Simulation summary

With r2SCAN+U, we obtain for HfMoO4 in C2/m, monoclinic a single-crystal elastic constant C46 of 10.3 GPa.